Calculated properties

Compound & Case & Theory & Remark & Polar cation–anion offset (out of plane, cation plane no. 1) [Å] & Polar cation–anion offset (out of plane, cation plane no. 2) [Å] & Polar cation–anion offset (out of plane, cation plane no. 3) [Å] & Polar cation–anion offset (out of plane, cation plane no. 4) [Å] & Polar cation–anion offset (out of plane, cation plane no. 5) [Å] & Polar cation–anion offset (out of plane, cation plane no. 6) [Å] \\
\hline
polar Pca2_1 HfO$_{2}$(111) slab between the (0001) faces of two ruthenium electrodes shorted together & 6 cation planes thick, hcp Ru strained to fit the film, abrupt single-domain model, polarization counted from cubic fluorite, with 1 O added for each outermost cation at its top interface, polarized toward the top interface, planes counted from the interface that the polarization points away from & r2SCAN+rVV10 & not checked against measurements & 0.18 & 0.21 & 0.20 & 0.20 & 0.19 & 0.20 \\